Calculated properties

Compound & System & Method & Remark & log k (base 10, k in s⁻¹) for the surface reaction from the adsorbed state at 250 °C \\
\hline
methylated a-SiO$_{2}$ representing SiOCH, with surface densities of 2.8 nm⁻² for Si-CH$_{3}$ and 1.4 nm⁻² for OH & reaction O-H* + Ru(tmm)(CO)3 → O-Ru(CO)3(tmm·H)* (Ru(tmm)(CO)3 = tricarbonyl(trimethylenemethane)ruthenium) at a full inhibitor layer of tris(dimethylamino)(methyl)silane (bound by SiMe(NMe2)3 + H* → SiC5H15N2* + C2H7N; 0.7 per nm²), in-plane cell area 1.45 nm², pressure of the gas 10 Pa & transition-state theory on ωB97M-V//r2SCAN+rVV10 & not checked against measurements; one patch of a glass that a learned potential made; the slab may have a lower form; with estimated vibrations & -5.2 \\